Computed values

Within ωB97M-V//ωB97X-D3(BJ), CuCl⁻ → Cl⁻ + Cu (gas phase) (remark: not checked against measurements) is found to have a reaction energy for dissociation at 0 K of 1.49 eV. Within ωB97M-V//ωB97X-D3(BJ), the gas-phase dissociation Fe(O2CH)2⁻ (rearranged) → Fe(O2CH)⁻ + O2CH (remark: not checked against measurements) is found to have a reaction energy for dissociation at 0 K of 5.20 eV. Within ωB97M-V//ωB97X-D3(BJ), the gas-phase dissociation Rh(acac)(chd)⁻ → Rh(chd)⁻ + acac (acac: acetylacetonato, chd: 1,3-cyclohexadiene) (remark: not checked against measurements) is found to have a reaction energy for dissociation at 0 K of 4.29 eV. removal of one neutral chlorine atom from gaseous NbF2Cl2⁻ to leave NbF2Cl⁻ was studied in ωB97M-V//ωB97X-D3(BJ) (remark: not checked against measurements; a ground state's spin is unsure), where its reaction energy for dissociation at 0 K equals 4.75 eV. Within ωB97M-V//ωB97X-D3(BJ), removal of one neutral bromine atom from gaseous CClBrI⁻ to leave CClI⁻ (remark: not checked against measurements) is found to have a reaction energy for dissociation at 0 K of 2.62 eV. the gas-phase dissociation SnH3(vinyl)⁺ (rearranged) → SnH2(vinyl)⁺ + H was studied in ωB97M-V//ωB97X-D3(BJ) (remark: not checked against measurements), where its reaction energy for dissociation at 0 K equals 2.44 eV. Within ωB97M-V//ωB97X-D3(BJ), the gas-phase dissociation GaF3(C2H4)⁺ (in loosely held pieces) → GaF2(C2H4)⁺ + F (remark: not checked against measurements) is found to have a reaction energy for dissociation at 0 K of 2.42 eV. the gas-phase dissociation Se(NMe2)2⁻ → Se(NMe2) + NMe2⁻ was studied in ωB97M-V//ωB97X-D3(BJ) (remark: not checked against measurements; the ion is at best metastable), where its reaction energy for dissociation at 0 K equals 1.24 eV. Within ωB97M-V//ωB97X-D3(BJ), the dissociation of gaseous ZrF(OH)2⁻ into ZrF(OH) and OH⁻ (remark: not checked against measurements; a ground state's spin is unsure) is found to have a reaction energy for dissociation at 0 K of 4.51 eV. Within ωB97M-V//ωB97X-D3(BJ), the gas-phase dissociation RhH(chd)⁺ (rearranged) → RhH + chd⁺ (chd: 1,3-cyclohexadiene) (remark: not checked against measurements) is found to have a reaction energy for dissociation at 0 K of 3.49 eV. Within ωB97M-V//ωB97X-D3(BJ), the gas-phase dissociation SnH3Me⁺ → SnH3⁺ + CH3 (remark: not checked against measurements) is found to have a reaction energy for dissociation at 0 K of 1.00 eV. removal of one neutral iodine atom from gaseous SnH2I⁻ to leave SnH2⁻ was studied in ωB97M-V//ωB97X-D3(BJ) (remark: not checked against measurements), where its reaction energy for dissociation at 0 K equals 3.18 eV. Within ωB97M-V//ωB97X-D3(BJ), the gas-phase dissociation VEtCl3⁺ → VCl3 + C2H5⁺ (remark: not checked against measurements) is found to have a reaction energy for dissociation at 0 K of 0.86 eV. removal of one neutral fluorine atom from gaseous TeOF2⁻ to leave TeOF⁻ was studied in ωB97M-V//ωB97X-D3(BJ) (remark: not checked against measurements), where its reaction energy for dissociation at 0 K equals 4.19 eV. Within ωB97M-V//ωB97X-D3(BJ), MnOF2⁺ → MnOF⁺ + F (gas phase) (remark: not checked against measurements; spin-contaminated) is found to have a reaction energy for dissociation at 0 K of 2.85 eV. the gas-phase dissociation W(CO)4(SMe2)⁺ → W(CO)4⁺ + Me2S was studied in ωB97M-V//ωB97X-D3(BJ) (remark: not checked against measurements; far from the other functionals), where its reaction energy for dissociation at 0 K equals 2.57 eV. the gas-phase dissociation HfCl(NMe2)⁻ → HfCl + NMe2⁻ was studied in ωB97M-V//ωB97X-D3(BJ) (remark: not checked against measurements), where its reaction energy for dissociation at 0 K equals 4.12 eV. Within ωB97M-V//ωB97X-D3(BJ), the gas-phase dissociation BF3(OH2)⁺ (in loosely held pieces) → BF2(OH2)⁺ + F (remark: not checked against measurements) is found to have a reaction energy for dissociation at 0 K of 0.93 eV. Within ωB97M-V//ωB97X-D3(BJ), the reaction SiBr2I⁺(g) → SiBrI(g) + Br⁺(g) (remark: not checked against measurements) is found to have a reaction energy for dissociation at 0 K of 6.36 eV. the gas-phase dissociation SnCl3(dmae)⁻ → SnCl2(dmae) + Cl⁻ (dmae: 2-dimethylaminoethoxo) was studied in ωB97M-V//ωB97X-D3(BJ) (remark: not checked against measurements), where its reaction energy for dissociation at 0 K equals 1.81 eV. the gas-phase dissociation AlMe(nPr)⁺ → Al(nPr)⁺ + CH3 was studied in ωB97M-V//ωB97X-D3(BJ) (remark: not checked against measurements), where its reaction energy for dissociation at 0 K equals 3.38 eV. Within ωB97M-V//ωB97X-D3(BJ), the gas-phase dissociation (CF3CO)2O⁺ → CF3C(O)OCO⁺ (as loosely held pieces) + CF3 (parent molecule: trifluoroacetic anhydride) (remark: not checked against measurements) is found to have a reaction energy for dissociation at 0 K of -0.03 eV. Within ωB97M-V//ωB97X-D3(BJ), removal of one neutral fluorine atom from gaseous LaFCl2⁻ to leave LaCl2⁻ (remark: not checked against measurements) is found to have a reaction energy for dissociation at 0 K of 6.69 eV. Within ωB97M-V//ωB97X-D3(BJ), the gas-phase dissociation Ir(acac)(CO)2⁻ → Ir(CO)2⁻ + acac (acac: acetylacetonato) (remark: not checked against measurements) is found to have a reaction energy for dissociation at 0 K of 3.18 eV.